First-principles data

Q: What does vdW-DF3-opt2 give for Cs2PtCl2Br2 [Pmm2, #25] (ε_biax = -2% in the (001) plane)?
A: The E_strained − E_unstrained is 2.852 meV atom⁻¹ and the average in-plane stress (σxx + σyy)/2 (tensile > 0) is -0.568 GPa.

Q: What does PET-OMAD-S (machine-learned potential) give for akimotoite (MgSiO3) (uniaxial strain ∥ [0001]: +3%)?
A: The E_strained − E_unstrained is 7.819 meV atom⁻¹ and the uniaxial stress (tension positive) is 9.266 GPa.

Q: What does DFT-r2SCAN give for chalcopyrite ZnSnN2 [I-42d] (-1% biaxial strain in the (001) plane)?
A: The E_strained − E_unstrained is 1.475 meV atom⁻¹ and the average in-plane stress (σxx + σyy)/2 (tensile > 0) is -1.773 GPa.

Q: What does DFT-PBEsol give for ZnO [P42/mnm, #136] (uniaxial strain ∥ [001]: +1.6%)?
A: The E_strained − E_unstrained is 1.099 meV atom⁻¹ and the uniaxial stress (tension positive) is 1.840 GPa.

Q: What does EAM (force field) give for hcp Ti (ε_biax = +2.4% in the (10-10) plane)?
A: The E_strained − E_unstrained is 10.60 meV atom⁻¹ and the average in-plane stress (σxx + σyy)/2 (tensile > 0) is 3.836 GPa.

Task: estimate the PET-OMAD-S (machine-learned potential) result for B5N3PAs [Imm2] (+4.5% biaxial strain in the (100) plane).
Answer: E_strained − E_unstrained 51.69 meV atom⁻¹ and average in-plane stress (σxx + σyy)/2 (tensile > 0) 20.73 GPa

Task: estimate the DFT-r2SCAN result for A15 V3Al (uniaxially strained by +1.5% along [110], zero transverse strain) (remark: doubtful).
Answer: E_strained − E_unstrained 2.128 meV atom⁻¹ and uniaxial stress (tension positive) 3.175 GPa

Q: What does DFT-PBEsol give for Sc2Te2Se [Cc, #9] (under +4.5% shear between [010] and [001])?
A: The E_strained − E_unstrained is 6.004 meV atom⁻¹ and the σ_shear is 1.564 GPa.